Simulation summary

* KLuMo2O8 in Pbcn, (010) surface: DFT (r2SCAN) ionization potential 5.82 eV
* ZnSb2 in C2/c, (11-1) surface: DFT (r2SCAN) ionization potential 4.39 eV
* Be2Si2C3 in P4_2/nmc, (001) surface: DFT (r2SCAN) ionization potential 3.28 eV
* MoO2F2 in Cmcm, (001) surface: DFT (r2SCAN) ionization potential 9.28 eV
* SeO2 in Pna2_1, (110) surface: r2SCAN+rVV10 ionization potential 7.34 eV
* B2O3 in Ia-3, (110) surface: DFT (r2SCAN) ionization potential 8.72 eV
* KSn2Br5 in I4/mcm, (102) surface: r2SCAN+rVV10 ionization potential 6.29 eV
* Tl2Se in R-3m, (0001) surface: r2SCAN+rVV10 ionization potential 3.76 eV
* TlBaLaSc2Se2S4 in Cc, (010) surface: DFT (r2SCAN) ionization potential 4.61 eV
* CsAuGe2Cl6 in Pa-3, (100) surface: DFT (r2SCAN) ionization potential 7.20 eV
* GaAs5 in Pna2_1, (010) surface: r2SCAN+rVV10 ionization potential 5.02 eV
* GdTaO3 in P2_1, (10-2) surface: DFT (r2SCAN) ionization potential 3.07 eV
* TlAsO3 in P21/c, (100) surface: DFT (r2SCAN) ionization potential 6.97 eV
* TlYTe2 in R-3m, (0001) surface: r2SCAN+rVV10 ionization potential 3.87 eV
* Cs2ZnPb in Cmcm, (100) surface: DFT (r2SCAN) ionization potential 1.49 eV
* alpha-NaVO3 in C2/c, (110) surface: DFT (r2SCAN) ionization potential 7.22 eV
* KHTe in Pbca, (010) surface: r2SCAN+rVV10 ionization potential 4.66 eV
* RhGeTe in Pbca, (001) surface: DFT (r2SCAN) ionization potential 5.30 eV
* K5CuO4 in P-1, (001) surface: r2SCAN+U ionization potential 2.07 eV
* Li3AuZnAlAs3 in C222_1, (310) surface: DFT (r2SCAN) ionization potential 4.22 eV
* Ba2MgIrO6 in Fm-3m, (110) surface: DFT (r2SCAN) ionization potential 4.93 eV
* Na2CoF4 in Pbam, (111) surface: DFT (r2SCAN) ionization potential 4.42 eV
* InSbSe3 in Pnma, (001) surface: r2SCAN+rVV10 ionization potential 5.76 eV
* β-SiB3, (110) surface: DFT (r2SCAN) ionization potential 5.05 eV
* InZrF5 in Cmce, (100) surface: DFT (r2SCAN) ionization potential 5.91 eV
* alumotantite (AlTaO4), (001) surface: DFT (r2SCAN) ionization potential 8.13 eV
* CsI2Cl5 in P-1, (010) surface: r2SCAN+rVV10 ionization potential 6.70 eV
* Ca2Mg(CO3)3 in C2, (30-1) surface: DFT (r2SCAN) ionization potential 6.36 eV
* Ge4Si5O18 in C2/c, (103) surface: DFT (r2SCAN) ionization potential 8.37 eV
* TlAgS in Pnma, (100) surface: DFT (r2SCAN) ionization potential 3.91 eV
* CaPb4Se5 in I4/m, (001) surface: r2SCAN+rVV10 ionization potential 4.83 eV
* CsBr2Cl5 in P-1, (010) surface: r2SCAN+rVV10 ionization potential 7.16 eV